Calculated properties

| compound | symmetry | functional | remark | hole mass (harmonic mean over directions) [m_e] |
|---|---|---|---|---|
| SnSiO4 | No. 31 | DFT-PBEsol | - | 1.580 |
| SiGeO4 | No. 216 | DFT (LDA) | doubtful | 1.886 |
| Cd2SeTe | No. 115 | AM05 | - | 0.123 |
| Al2PAs | No. 115 | DFT-PBEsol | - | 0.283 |